## rhombohedral Mg₃Rh₃Ge (R3̄m)
the RPA on a reaction (on r2SCAN's orbitals) results
energy to give off solid Mg by the RPA: -0.02 eV per Mg atom